With r2SCAN meta-GGA, we obtain for double perovskite NaLa2OsO6 a stiffness matrix element C11 of 187 GPa, a stiffness matrix element C12 of 96.8 GPa, a stiffness matrix element C13 of 74.7 GPa, a stiffness matrix element C22 of 164 GPa, a stiffness matrix element C23 of 77.5 GPa and a stiffness matrix element C33 of 196 GPa.

With r2SCAN+rVV10, we obtain for C24H20N4 in I-42m a stiffness matrix element C11 of 18.2 GPa, a stiffness matrix element C12 of 8.8 GPa, a stiffness matrix element C13 of 5.5 GPa, a stiffness matrix element C33 of 61.2 GPa, a stiffness matrix element C44 of 2.6 GPa and a stiffness matrix element C66 of 11.1 GPa.

Calculations on Sr3Ga2As4 in C2/c with r2SCAN+rVV10 yield a stiffness matrix element C44 of 25.6 GPa, a stiffness matrix element C55 of 26.2 GPa, a stiffness matrix element C66 of 31.5 GPa, a stiffness matrix element C15 of 3.0 GPa, a stiffness matrix element C25 of 1.6 GPa and a stiffness matrix element C35 of -11.1 GPa.

Calculations on C16H16CuN2O5 in P-1 with r2SCAN+rVV10 yield a stiffness matrix element C45 of 6.6 GPa, a stiffness matrix element C46 of -2.4 GPa and a stiffness matrix element C56 of -0.5 GPa.